Simulation summary

Task: estimate the HSE06 result for a vacancy of Si next to interstitial F in diamond cubic Si (Fd-3m) (charge 0, spin 1/2, about Cs symmetry, nucleus: Si with 4 Si at 2.34 to 2.37 Å, 6.06 Å from the atom with the most spin, mean of 2 alike).
Answer: net spin on the atom (in its Voronoi cell) 0.016 electrons, net s spin on the atom (in its PAW sphere) 0.002 electrons and net p spin on the atom (in its PAW sphere) 0.007 electrons

Task: estimate the HSE06 result for P on Hf's site in monoclinic HfO2 (P21/c) (net spin 1 μB at charge 0 and 0 μB at charge -1) (remark: one charge is never the lowest (negative U); such barriers missed their lab check, and real ones can be far lower).
Answer: classical capture barrier from the configuration-coordinate curves (electron capture at charge 0) 0.53 eV and Marcus capture barrier (electron capture at charge 0) 0.59 eV

Task: estimate the r2SCAN result for a rhenium dopant on a gallium site in InGaZnO$_{4}$ (IGZO) (P2/m) (ordered cation arrangement, net magnetization 0 μB (q = +4), 1 μB (q = +3)) (remark: one charge would lose its carrier to a band; such energies were too low in their lab check).
Answer: vertical emission energy if radiative (electron capture at charge +4) 1.10 eV and vertical photoionization energy (hole release from charge +4) 0.69 eV

Task: estimate the HSE06 result for CH occupying one S site in an unsupported 1T-phase HfS$_{2}$ monolayer (remark: depends on the cell's size; one charge is never the lowest in HSE06 (negative U); such values missed their lab check).
Answer: transition level above valence band (0/-1) 0.50 eV, transition level below conduction band (0/-1) 1.68 eV and transition level relative to the vacuum level (0/-1) -6.55 eV

Q: What does PBEsol give for Ge on Al's site next to a vacancy of Al in wurtzite AlN (P63mc) (in the lowest form on its migration path) (remark: a rival form or path lies close; not checked against measurements)?
A: The lowest principal value of the elastic dipole (positive if it expands the crystal) (charge -2, Fermi level at the valence band top) is -8.5 eV, the middle principal value of the elastic dipole (positive if it expands the crystal) (charge -2, Fermi level at the valence band top) is 15.5 eV and the highest principal value of the elastic dipole (positive if it expands the crystal) (charge -2, Fermi level at the valence band top) is 15.7 eV.

Task: estimate the optB88-vdW//rev-vdW-DF2 result for the elementary step WO$_{2}$F* + * → WO$_{2}$* + F* on W(110) (remark: this method puts whole depositions too far uphill).
Answer: reaction energy (each species adsorbed separately) 0.10 eV

Task: estimate the HSE06 ΔSCF result for a Si atom (bonded to 4 O at 1.60 to 1.64 Å; 5.1 Å into the amorphous SiO2 from the interface) in a stack of SiO$_{2}$/Si$_{3}$N$_{4}$ (model 2) (remark: atoms' shifts narrowly missed their lab check; one small model of the interface; the frozen core made Si's shifts 12% too large in test molecules; includes this model's interface dipole).
Answer: core-level Si 2p binding-energy shift (relative to the mean line inside the amorphous Si3N4) 1.72 eV

Task: estimate the transition-state theory on rev-vdW-DF2//r2SCAN+rVV10 result for bis(ethylcyclopentadienyl)ruthenium adsorbed on a full inhibitor layer of (dimethylamino)trimethylsilane (bound by SiMe3(NMe2) + H* → SiC3H9* + C2H7N; 2.8 per nm²), less one molecule per cell, on amorphous SiO$_{2}$ film surface with an areal OH density of 4.1/nm² (A = 1.45 nm², P = 10 Pa) (remark: not checked against measurements; one patch of a glass that a learned potential made; the slab has a lower form; with estimated vibrations).
Answer: log10 of the equilibrium fractional coverage by the intact molecule, ignoring reactions (250 °C) -8.6

Q: What does ωB97M-V//ωB97X-D3(BJ) give for the gas-phase dissociative electron attachment e⁻ + ZnEtF → ZnEt + F⁻ (remark: not checked against measurements)?
A: The thermochemical threshold energy at 0 K is 2.15 eV.

Task: estimate the r2SCAN+rVV10 result for antipolar Pbca Hf$_{0.5}$Zr$_{0.5}$O$_{2}$ co-doped with 6.25% La and 6.25% Al on the cation sublattice and charge-compensated by 3.12% vacancies on the O sublattice (fully relaxed, single Hf$_{14}$Zr$_{14}$La$_{2}$Al$_{2}$O$_{62}$ SQS).
Answer: effective coordination number of Al 5.3, mean bond length of Al 1.933 Å, effective coordination number of O 3.3 and mean bond length of O 2.123 Å

Q: What does r2SCAN ΔSCF on r2SCAN+rVV10 geometries give for a Mg atom (in C5H5Mg; bonded to 5 C, and to 3 O of the surface) of the adsorbed product of the step O-H* + MgCp2 → O-Mg(C5H5)* + CpH on hydroxylated MgO(111) surface with 13.1 bridging OH groups per nm² (areal coverage of 1.09 per square nanometer) (remark: its lab check passed, but had no case like this; the product may have lower forms)?
A: The core-level Mg 2p3/2 binding-energy shift (relative to the substrate's own line) is 1.20 eV, the initial-state part of the Mg 2p3/2 shift (relative to the substrate's own line) is 1.05 eV and the final-state (screening) part of the Mg 2p3/2 shift (relative to the substrate's own line) is 0.15 eV.

Task: estimate the ωB97M(2)//PBE0-D3(BJ) result for the gas-phase reaction MnCp(CO)2(OH2) → MnCp(CO)(OH2) + CO (remark: this method missed its lab check; far from the other functionals; a ground state's spin is unsure).
Answer: bond dissociation enthalpy at 298 K 334.9 kJ/mol

Q: What does harmonic transition-state theory on r2SCAN+rVV10//rev-vdW-DF2 give for the reaction RuO(tmm)* → RuO* + tmm* on Ru(10-15) (tmm: trimethylenemethane) (remark: the same calculation in rev-vdW-DF2 missed its lab check on barriers)?
A: The log10 of the forward rate constant in s⁻¹ (200 °C) is 5.5, the log10 of the forward rate constant in s⁻¹ (300 °C) is 6.9, the log10 of the forward rate constant in s⁻¹ (400 °C) is 7.8 and the log10 of the backward rate constant in s⁻¹ (300 °C, per site at unit coverages) is 6.9.

Task: estimate the PBE0-D3(BJ)/SMD//B3LYP-D4 result for the aqueous reaction H2O + SiH3(OSiH3) → SiH3(OH) + SiH3(OH) (non-ionized species at 1 mol·L⁻¹ in pure water, solvent not modeled explicitly) (remark: checked against only a few measurements).
Answer: Gibbs energy of reaction at 25 °C 6.6 kJ/mol

Task: estimate the r2SCAN result for Cl at the coincidence interface of Rh(111) with N-terminated TiN(111) (one solute atom per 1.00 nm², matched at 16:13 surface cells, rotated by 13.9°, TiN strained by -0.4% and -0.4%) (remark: this method missed its lab check; an idealized interface, with no sites tried inside the TiN; the host has moments that may be an artifact).
Answer: Rice-Wang change in the work of separation per solute atom (negative if embrittling) (solute on the Rh fracture surface) -3.51 eV and change in the work of separation per area (solute on the Rh fracture surface) -0.56 J/m²

Task: estimate the ωB97X-D3(BJ) result for the transition state of the gas-phase reaction Si(CH3)2(N(CH3)2)2 + SiH3OH → Si(CH3)2(OSiH3)(N(CH3)2) + HN(CH3)2 (singlet path; second reactant: a molecular model of a lone silanol, in its smallest model; surface modeled: silica).
Answer: H-N distance (forming bond) 1.07 Å and H-N Mayer bond order (forming bond) 0.79

Task: estimate the ωB97M-V//ωB97X-D3(BJ) result for the gas-phase dissociative ionization e⁻ + PPhCl2 → PCl2⁺ + Ph + 2 e⁻ (remark: not checked against measurements).
Answer: thermochemical threshold energy at 0 K 11.95 eV

Q: What does RPBE//rev-vdW-DF2 give for the formation of CF$_{3}$* and CO* from CF$_{3}$CO* on the (111) facet of Rh already carrying 4.0 CO* per nm² (A = 1.01 nm²)?
A: The activation barrier from the adsorbed reactant is 1.40 eV, the reverse activation barrier from the separately adsorbed products is 2.19 eV and the energy of the transition state less that on the clean surface, both relative to the gas is 0.24 eV.

Q: What does r2SCAN give for an O atom (bonded to 2 In and 2 Ga; 3.83 Å from the defect) at interstitial H (charge +1; as a hydroxyl; nearest metals Ga at 2.3 Å, Ga at 2.4 Å, Ga at 2.5 Å, In at 3.1 Å and In at 3.2 Å) in indium gallium oxide (amorphous, 1 In per 5 Ga) (remark: such values missed their lab check; a learned potential made the glass)?
A: The quadrupole coupling C_Q of ¹⁷O is -2.71 MHz and the field-gradient asymmetry η is 0.54.

Task: estimate the r2SCAN result for an O vacancy near the interface of HfO$_{2}$ on SiO$_{2}$ on Si(001) (0.3 Å into the Si from interface 1, the upper (001) face of Si against SiO2, total charge 0, reaction: Si-Si + NH3 → Si-NH2 + H-Si) (remark: one path at one site in one model; not checked against measurements).
Answer: energy of the initial state relative to the neutral site alone and NH3 in the gas -1.87 eV, energy of the transition state relative to the neutral site alone and NH3 in the gas 1.93 eV and energy of the final state relative to the neutral site alone and NH3 in the gas 0.59 eV

Task: estimate the PBE0-D3(BJ)//ωB97X-D3(BJ) result for the gas-phase dissociative electron attachment e⁻ + Si(SiMe3)F2 → SiF2⁻ + SiMe3 (remark: not checked against measurements).
Answer: thermochemical threshold energy at 0 K 1.10 eV

Q: What does transition-state theory on rev-vdW-DF2//r2SCAN+rVV10 (no better than guessing on published processes) give for the initial uptake of tricarbonyl(trimethylenemethane)ruthenium after the inhibitor 1-hexyne (100 Pa; a full layer wherever it stays) on pristine Ru(0001) compared to a-SiO$_{2}$ with a surface OH density of 4.1 per nm² (gas-phase precursor at a pressure of 10 Pa) (remark: this method missed its lab check on sticking probabilities; first steps on ideal surfaces, not a film's selectivity; one patch of a glass that a learned potential made; the reference surface relaxed to a lower form; the slab has a lower form; this approach missed its lab check on selectivity; uptake on Ru(0001) may be too low)?
A: The log10 of the uptake rate on Ru(0001) over that on SiO2 (150 °C) is -90.5.

Q: What does PBE0-D3(BJ) on r2SCAN+rVV10 geometries give for the reaction Al-O + H2S → Al-SH + H-O of one molecule with one Al-O bond in vitreous Al$_{2}$O$_{3}$ (one bond chosen for a low-lying TS, d(Al–O) = 1.77 Å, ∠Al–O–Al = 91° and 138° from this bond, 4 O on the attacked Al, 3 Al on the leaving O) (remark: a learned potential made the glass)?
A: The calculated gap of the cell at Γ (before the molecule comes) is 6.23 eV and the calculated gap of the cell at Γ (with the molecule beside it, before it reacts) is 6.27 eV.

Task: estimate the HSE06 result for N on O's site in rutile SnO2 (P42/mnm) (charge 0, spin 1/2, about C2v symmetry, nucleus: N with 3 Sn at 2.10 to 2.11 Å, part of the defect and with the most spin).
Answer: principal ¹⁴N hyperfine value (smallest in size) -10.0 MHz, principal ¹⁴N hyperfine value (middle in size) -10.5 MHz, principal ¹⁴N hyperfine value (largest in size) 114 MHz and core-polarization part of the isotropic ¹⁴N hyperfine coupling -42.9 MHz

Task: estimate the optB88-vdW//rev-vdW-DF2 result for CCCHCC* → CHCC* + C2* on the Sc/Si-terminated ScSi(010) surface (lattice parameters c < a < b) (remark: not checked against measurements; the program warned about an electronic state).
Answer: reaction energy (each species adsorbed separately) -0.17 eV

Task: estimate the r2SCAN result for an O atom (bonded to 4 Zr at 2.05 to 2.50 Å; 4.4 Å into the amorphous ZrO2 from the electrode's outer plane) in a stack of metal-insulator-metal stack (amorphous ZrO$_{2}$, TiN(001) electrodes) (remark: one small model of the interface; the stack has a lower, rebuilt form).
Answer: Bader charge of O (ground state) -1.34 e and gain of electrons on the atom with a core hole (in the bands within about 1 eV of the Fermi level) 0.00

Q: What does ωB97M-V//ωB97X-D3(BJ) give for the gas-phase ion-pair formation e⁻ + Al(O)H → AlH⁺ + O⁻ + e⁻ (remark: not checked against measurements)?
A: The thermochemical threshold energy at 0 K is 11.82 eV.

Task: estimate the LAK ΔSCF on r2SCAN geometries result for an O atom (neighbours Ga at 1.87 Å (which has 4 O), Zn at 1.97 Å (4 O), Zn at 2.07 Å (5 O), In at 2.36 Å (6 O)) in amorphous 2:2:1 indium-gallium-zinc oxide (undefected host, quenched structure no. 7) (remark: not checked against measurements; a learned potential made the glass).
Answer: core-level O 1s binding-energy shift (relative to its element's mean in the defect-free film) 0.26 eV

Q: What does r2SCAN+rVV10 give for monolayer GaSe-type AlS on a polar monolayer of α-In2Se3 (2×2 on √3×√3 cells, rotated by 30°, the polar layer strained to fit, the polar layer's dipole away from GaSe-type AlS, which lies on its sixfold side) (remark: not checked against measurements)?
A: The valence band maximum relative to the vacuum above (at 0.62 of the way from M to K in the supercell's folded zone) is -6.308 eV, the share of the valence band maximum on layer 1 from the bottom is 12 %, the share of the valence band maximum on layer 2 from the bottom is 88 %, the conduction band minimum relative to the vacuum above (at Γ in the supercell's folded zone) is -5.543 eV, the share of the conduction band minimum on layer 1 from the bottom is 97 % and the share of the conduction band minimum on layer 2 from the bottom is 3 %.

Q: What does harmonic transition-state theory on r2SCAN+rVV10//rev-vdW-DF2 give for the decomposition of adsorbed cyclo[CH(SiCl$_{3}$)CHCHCHCH] to adsorbed cyclo[CH(SiCl$_{2}$)CHCHCHCH] and adsorbed Cl on Si-terminated tetragonal MoSi$_{2}$(112) (remark: the same calculation in rev-vdW-DF2 missed its lab check on barriers)?
A: The log10 of the forward rate constant in s⁻¹ (200 °C) is -5.6, the log10 of the forward rate constant in s⁻¹ (300 °C) is -2.1, the log10 of the forward rate constant in s⁻¹ (400 °C) is 0.4 and the log10 of the reaction probability per collision from the gas (300 °C) is -4.1.

Task: estimate the r2SCAN+rVV10 result for a Br atom (bonded to Br; one of 2 alike) of gaseous bromine (Br2) (one molecule in free space).
Answer: bond length Br-Br 2.29 Å

Task: estimate the r2SCAN+rVV10//rev-vdW-DF2 result for the reaction NiCp(NO)(g) + 6 SiH2Cl2(g) → NiSi2(s) + CpH(g) + 4 SiHCl3(g) + 7/2 H2(g) + NO(g) (remark: this method missed its lab check, putting depositions too far uphill).
Answer: electronic reaction energy -0.77 eV, reaction free energy with each gas at 1 bar (200 °C) -2.04 eV, reaction free energy with each gas at 1 bar (300 °C) -2.27 eV and reaction free energy with each gas at 1 bar (400 °C) -2.52 eV